Simulation summary

lead impurity at the CSL Σ9 (221)[1-10] symmetric tilt boundary in fcc copper, A = 0.77 nm² per solute; DFT (r2SCAN) (remark: only its sign was checked against measurements); Rice-Wang change in the work of separation per solute atom (negative if embrittling) (solute at its most stable site on either fracture surface): -2.04 eV; change in the work of separation per area (solute at its most stable site on either fracture surface): -0.43 J/m²
Sn_Co substitutional defect at the Σ11 (113) symmetric [1-10]-tilt grain boundary in fluorite CoSi<sub>2</sub>, A = 0.94 nm² per solute; RPBE (remark: not checked against measurements; the fracture surfaces are metastable); Rice-Wang change in the work of separation per solute atom (negative if embrittling) (solute at its most stable site on either fracture surface): -3.07 eV
interfacial Si in the Rh(111)/Ta-TaN(0001) coincidence interface (Ta-terminated TaN, WC structure type), 1 solute per 1.00 nm², 16:13 surface unit cell match, twist angle 13.9°, TaN strain 1.5% and 1.5%; DFT (r2SCAN) (remark: this method missed its lab check; an idealized interface, with no sites tried inside the TaN; the host has moments that may be an artifact; the conductor would break within itself first); Rice-Wang change in the work of separation per solute atom (negative if embrittling) (solute on the Rh fracture surface): -0.62 eV; change in the work of separation per area (solute on the Rh fracture surface): -0.10 J/m²
O at the Σ13 symmetric tilt grain boundary of bcc Mo with boundary plane (431) and tilt axis [-111], A = 1.01 nm² per solute; RPBE (remark: only its sign in r2SCAN was checked against measurements); Rice-Wang change in the work of separation per solute atom (negative if embrittling) (solute at its most stable site on either fracture surface): -2.07 eV
fcc Rh Σ3(112)[1-10] symmetrical tilt grain boundary with O solute, A = 0.71 nm² per solute; RPBE (remark: only its sign in r2SCAN was checked against measurements); Rice-Wang change in the work of separation per solute atom (negative if embrittling) (solute left where the cleavage finds it): -2.19 eV
O at the coincidence-site-lattice interface Ru(0001)/β-Si<sub>3</sub>N<sub>4</sub>(0001), 1 solute per 1.58 nm², 25:3 surface unit cell match, twist angle 30°, Si<sub>3</sub>N<sub>4</sub> strain 2.6% and 2.6%; DFT-PBEsol (remark: the same calculation in r2SCAN missed its lab check; an idealized interface, with no sites tried inside the Si3N4); Rice-Wang change in the work of separation per solute atom (negative if embrittling) (solute on the Ru fracture surface): -1.27 eV
Cu at the coincidence-site interface joining Ru(0001) to TiN(001), 1 solute per 1.01 nm², 16:11 surface unit cell match, twist angle 4.3°, TiN strain 3.1% and -0.2%; RPBE (remark: the same calculation in r2SCAN missed its lab check; an idealized interface, with no sites tried inside the TiN); Rice-Wang change in the work of separation per solute atom (negative if embrittling) (solute on the Ru fracture surface): 0.29 eV
Zn substituting for Sc at the Σ5 (210)[001] symmetric tilt grain boundary in L12 Al3Sc, one solute atom per 1.12 nm²; RPBE (remark: not checked against measurements); Rice-Wang change in the work of separation per solute atom (negative if embrittling) (solute left where the cleavage finds it): -0.10 eV